{"compound": "(CH3)2NNH2* dissociation to CH3N(CH2)NH2* + H* on PF3/Ir(111) with 2.9 PF3 species/nm²", "system": "simulation cell of 1.03 nm² in the surface plane", "method": "rev-vdW-DF2", "remark": "this method missed its lab check on clean surfaces' barriers", "activation barrier from the adsorbed reactant [eV]": 0.91, "energy of the transition state less that on the clean surface, both relative to the gas [eV]": 0.04}
{"compound": "the reaction Al(CH3CH(CH2)CH3)F2* → AlF2* + CH3CH(CH2)CH3* on Al-terminated NiAl(100)", "method": "rev-vdW-DF2", "remark": "this method missed its lab check", "activation barrier from the adsorbed reactant [eV]": 0.71, "energy of the transition state relative to the gas-phase reactant [eV]": -1.93}
{"compound": "decomposition of adsorbed SiH2Cl2 to adsorbed SiH2Cl and adsorbed Cl on silicon-terminated tetragonal WSi2(112) with 14.5 extra silicon atoms preadsorbed per square nanometer", "system": "simulation cell of 1.24 nm² in the surface plane", "method": "RPBE//rev-vdW-DF2", "remark": "the surface itself rearranges; the layer rearranges into a lower form than its reference; an adsorbed state may be short-lived; the search may have missed a lower arrangement of the layer", "activation barrier from the adsorbed reactant [eV]": 0.62}
{"compound": "the reaction SiH3CH3* → CH3* + SiH3* on Ni/Si-terminated NiSi(111) precovered with 5.2 CH3 per nm²", "system": "1.16 nm² cell", "method": "RPBE//rev-vdW-DF2", "remark": "the barrier may be too high, as the path starts above the reactants' lowest state; the layer rearranges into a higher form than its reference, and a lower one may exist; the reactant is unbound in this method, so this means little", "activation barrier from the adsorbed reactant [eV]": 2.45}
{"compound": "reaction Hacac* → acac* + H* on Al-terminated Ni2Al3(10-11)", "system": "Hacac: acetylacetone (enol), acac: acetylacetonate", "method": "RPBE//rev-vdW-DF2", "activation barrier from the adsorbed reactant [eV]": 1.17, "energy of the transition state relative to the gas-phase reactant [eV]": -0.31}
{"compound": "elementary step CH3CH(CH3)NC(CH3)N* → CH3CH(CH3)NCCH3* + N* on the Al/Cu-terminated θ-CuAl2(101) surface", "method": "rev-vdW-DF2", "remark": "this method missed its lab check; the surface itself rearranges", "activation barrier from the adsorbed reactant [eV]": 1.06}
{"compound": "reaction Mo((CH3)3CN)2(N(CH3)2)2* → Mo((CH3)3CN)2(N(CH3)2)* + N(CH3)2* on Mo(321) precovered with 1.8 (CH3)3CN per nm²", "system": "simulation cell of 1.67 nm² in the surface plane", "method": "r²SCAN+rVV10//rev-vdW-DF2", "remark": "the same calculation in rev-vdW-DF2 missed its lab check on clean surfaces' barriers; it may split as it lands", "activation barrier from the adsorbed reactant [eV]": 0.18}
{"compound": "decomposition of RhCl2* to RhCl* + Cl* over Al/Rh-terminated RhAl(110) in the presence of coadsorbed CH (7.9 nm⁻²)", "system": "simulation cell of 1.01 nm² in the surface plane", "method": "r²SCAN+rVV10//rev-vdW-DF2", "remark": "the same calculation in rev-vdW-DF2 missed its lab check on clean surfaces' barriers; the surface itself rearranges; the barrier may be too high, as the path starts above the reactants' lowest state; the saddle has no imaginary mode on a rigid slab; the layer rearranges into a higher form than its reference, and a lower one may exist; the search may have missed a lower arrangement of the layer; the barrier may be too low, as DFT didn't follow the whole path", "activation barrier from the adsorbed reactant [eV]": 1.72, "reverse activation barrier from the separately adsorbed products [eV]": 1.26}
{"compound": "the reaction AlH(CH3)2* → Al(CH3)2* + H* on Al-terminated RuAl(100) precovered with 3.1 (Cp) per nm²", "system": "1.61 nm² cell", "method": "rev-vdW-DF2", "remark": "this method missed its lab check on clean surfaces' barriers; an adsorbed state may be short-lived", "activation barrier from the adsorbed reactant [eV]": 0.92, "reverse activation barrier from the separately adsorbed products [eV]": 0.98}
{"compound": "the reaction SiHCH3* → SiCH3* + H* on Sc/Si-terminated ScSi(010) (axes c < a < b)", "method": "optB88-vdW//rev-vdW-DF2", "remark": "the same calculation in rev-vdW-DF2 missed its lab check", "activation barrier from the adsorbed reactant [eV]": 0.47}
{"compound": "SiCl4* → SiCl3* + Cl* elementary reaction on Si-terminated Mo3Si ((110) facet) with an Cl precoverage of 7.4 per nm²", "system": "simulation cell of 1.35 nm² in the surface plane", "method": "rev-vdW-DF2", "remark": "this method missed its lab check on clean surfaces' barriers; the layer rearranges into a higher form than its reference, and a lower one may exist", "activation barrier from the adsorbed reactant [eV]": 1.73, "energy of the transition state relative to the gas-phase reactant [eV]": 1.39}
{"compound": "reaction Rh(EtCp)(cod)* → Rh(cyclo[CH2CH2CHCHCH2CHCHCH])(EtCp)* + H* on Rh(111) precovered with 5.7 CO per nm²", "system": "1.57 nm² cell, cod: 1,5-cyclooctadiene", "method": "optB88-vdW//rev-vdW-DF2", "remark": "the same calculation in rev-vdW-DF2 missed its lab check on clean surfaces' barriers; the barrier may be too high, as the path starts above the reactants' lowest state", "activation barrier from the adsorbed reactant [eV]": 0.89, "energy of the transition state less that on the clean surface, both relative to the gas [eV]": -0.87}
{"compound": "the reaction CH4* → CH3* + H* on Mo/Si-terminated tetragonal MoSi2(110)", "method": "rev-vdW-DF2", "remark": "this method missed its lab check", "activation barrier from the adsorbed reactant [eV]": 0.91, "energy of the transition state relative to the gas-phase reactant [eV]": 0.67}
{"compound": "reaction CH3OH* → CH3* + OH* on Ru(0001) precovered with 0.6 cymene per nm²", "system": "1.59 nm² cell, cymene: p-cymene", "method": "r²SCAN+rVV10//rev-vdW-DF2", "remark": "the same calculation in rev-vdW-DF2 missed its lab check on clean surfaces' barriers", "activation barrier from the adsorbed reactant [eV]": 1.83, "reverse activation barrier from the separately adsorbed products [eV]": 2.82, "energy of the transition state relative to the gas-phase reactant [eV]": 0.99}
{"compound": "the reaction SiClI3* → SiI3* + Cl* on Si-terminated Mo5Si3(110)", "method": "r²SCAN+rVV10//rev-vdW-DF2", "remark": "the same calculation in rev-vdW-DF2 missed its lab check", "activation barrier from the adsorbed reactant [eV]": 0.76, "energy of the transition state relative to the gas-phase reactant [eV]": -1.69}
{"compound": "the reaction SiH2Cl2* → SiHCl2* + H* on Co/Si-terminated CoSi(100) precovered with 3.4 CH2CHCH2 per nm²", "system": "1.17 nm² cell", "method": "r²SCAN+rVV10//rev-vdW-DF2", "remark": "the same calculation in rev-vdW-DF2 missed its lab check on clean surfaces' barriers; the layer rearranges into a higher form than its reference, and a lower one may exist; an adsorbed state may be short-lived; it may split as it lands; the slab's lower magnetic state isn't used", "activation barrier from the adsorbed reactant [eV]": 0.24}
{"compound": "bond-breaking step P(CH3)3* → P(CH3)2* + CH3* on η2-CuAl(001) (b < c < a) terminated in Al/Cu", "method": "RPBE//rev-vdW-DF2", "activation barrier from the adsorbed reactant [eV]": 1.86, "energy of the transition state relative to the gas-phase reactant [eV]": 1.24}
{"compound": "splitting of adsorbed CoH(PF3)4 into adsorbed Co(PF3)4 and one hydrogen adatom on Si-terminated CoSi2(111) with silicon predeposited at an areal density of 6.1 atoms/nm²", "system": "simulation cell of 1.49 nm² in the surface plane", "method": "RPBE//rev-vdW-DF2", "remark": "the barrier may be too low, as DFT didn't follow the whole path; the reactant is unbound in this method, so this means little", "activation barrier from the adsorbed reactant [eV]": 0.55}